RbCaBr2Cl (P4/mbm) by r²SCAN+rVV10 => density of states effective mass for electrons 0.38 m₀, 300 K effective density of conduction-band states N<sub>C</sub> 6e+18 per cm³, energy offset of the second conduction band from the first 0.37 eV, effective mass of holes 2.6 m₀, DOS effective mass m*<sub>DOS</sub> (holes) 5.0 m₀, 300 K effective density of valence-band states N<sub>V</sub> 2.8e+20 per cm³
cubic Ba<sub>2</sub>AgTeO<sub>6</sub> (Fm-3m) by r2SCAN => small-sphere absorption in water over the 400–700 nm range 10 μm²/μm³, small-sphere absorption in water over the 700–1350 nm range 20 μm²/μm³